DFT results

At the r2SCAN+SOC level, the (110) surface of Mg3PtAu2 (P4/mmm) (11.2 Å film) shows a work function of 4.1 eV.